zircon (ZrSiO₄), vacancy on the Si sublattice, charge -1, spin 1/2, about C1 symmetry, nucleus: Zr with 8 O at 2.10 to 2.28 Å, 3.1 Å from the atom with the most spin by r2SCAN on HSE06 geometries (remark: the state is in doubt; the isotropic part lacks core polarization; in a test radical the isotropic part was over 25% off the all-electron value) -> ⁹¹Zr dipolar hyperfine term T (A∥ = a_iso + 2T) -0.63 MHz